Computed values

## Pd2Si (space group Pnnm), at 15 GPa
r2SCAN+rVV10 results
density of states within about 0.4 eV of the Fermi level: 0.299 states/eV per atom

## tetragonal WAsO4 (space group I41/a, #88)
GGA-PBE results
density of states within about 0.4 eV of the Fermi level: 0.413 states/eV per atom

## orthorhombic ordered Si1.5Ge0.5C (space group Cmc21, #36)
SCAN results
density of states within about 0.4 eV of the Fermi level: 0.193 states/eV per atom

## Pb5Ge7 (space group C2), on the lattice of Sn5Ge7
GGA-PBEsol results
density of states within about 0.4 eV of the Fermi level: 0.479 states/eV per atom

## orthorhombic SnHfSe4 (space group Imma, #74)
SCAN results
density of states within about 0.4 eV of the Fermi level: 0.214 states/eV per atom

## monoclinic ordered Zr0.5Ti0.5N (space group C2/m, #12)
GGA-PBEsol results
density of states within about 0.4 eV of the Fermi level: 0.399 states/eV per atom

## cubic CsSb2Se6 (space group Fd-3m, #227), under 1.5 GPa
LDA results
density of states within about 0.4 eV of the Fermi level: 0.525 states/eV per atom

## orthorhombic PtCo3Si8 (space group Pmmm, #47)
revPBE results
density of states within about 0.4 eV of the Fermi level: 0.286 states/eV per atom

## monoclinic Co2VTiSi2 (space group P21/m, #11)
LDA results
remark: doubtful: the average over energy may be far from the value at the Fermi level itself, and can even change the other way
density of states within about 0.4 eV of the Fermi level: 0.747 states/eV per atom

## trigonal Al2Zr4CN (space group P312, #149)
BLYP results
density of states within about 0.4 eV of the Fermi level: 0.367 states/eV per atom

## defect pyrochlore W2CsO6, +2% biaxial strain parallel to (001)
GGA-PBEsol results
remark: doubtful: the average over energy may be far from the value at the Fermi level itself, and can even change the other way
density of states within about 0.4 eV of the Fermi level: 0.506 states/eV per atom

## hexagonal Nb3WS8 (space group P-6m2, #187), +2% biaxial strain parallel to (0001)
LDA (VWN) results
remark: doubtful
density of states within about 0.4 eV of the Fermi level: 0.529 states/eV per atom

## monoclinic Ir3TiO8 (space group P2/m, #10), +3% uniaxial deformation along [001]
r²SCAN results
density of states within about 0.4 eV of the Fermi level: 0.395 states/eV per atom

## monoclinic ordered Si3.5Ge0.5C3 (space group Cm, #8), under 8 GPa
r²SCAN results
density of states within about 0.4 eV of the Fermi level: 0.143 states/eV per atom

## monoclinic In2Mg5 (space group C2/m, #12), +3% (100) biaxial strain, out-of-plane dimension fixed
GGA-PBE results
density of states within about 0.4 eV of the Fermi level: 0.374 states/eV per atom

## orthorhombic IrRu2NbO8 (space group Cmm2, #35)
GGA-PBE results
density of states within about 0.4 eV of the Fermi level: 0.470 states/eV per atom